Calculated properties

| crystal | space group | case | experiment | functional | calculated bandgap energy [eV] |
|---|---|---|---|---|---|
| Cd3ZnSeTe3 | P3m1 | - | - | GW (G0W0 from HSE06) | 1.67 |
| Rh2CoPtAl4 | R-3m | (0001) in-plane biaxial strain of +2% | - | HISS | 0.00 |
| cobalt mononitride | P6_3mc | - | - | PBEsol+DMFT | 0.00 |
| ZrTi2N3 | I4/mmm | - | - | r²SCAN | 0.00 |
| SnSi7C2Ge6 | R3m | (0001) in-plane biaxial strain of +1.6% | - | GFN1-xTB (tight binding) | 0.00 |
| Y2Zn2Co | Immm | external pressure of 15 GPa | - | LDA | 0.00 |
| C18H10Cl2O2Te2 | P2_1/c | - | - | LDA | 1.00 |
| zinc-blende CdS | F-43m | - | band gap 2.42 eV (sphalerite, 298 K) | HSE06 | 2.11 |
| Ca4Fe4P4CN3 | I4mm | - | - | r²SCAN | 0.00 |
| C10H12N2O4 | P-1 | - | - | r2SCAN+D3(BJ) | 4.43 |
| Pb4GeS2Se3 | R-3m | (11-20) in-plane biaxial strain of -1% | - | HSE06 | 0.54 |
| Pb2HfSnO6 | P4/mmm | - | - | evGW@r2SCAN | 2.79 |
| TiSn3S8 | P3m1 | uniaxial strain ε = -1% along [1-100] | - | MVS | 0.86 |
| Sr2Ca2Sb2Se | I4/mmm | - | - | MN12-SX | 1.43 |
| CsInS2 | R-3m | cell parameters taken from CsScS2 | - | AK13 | 3.12 |
| K2NaBi | P63/mmc | - | - | PBEsol | 0.00 |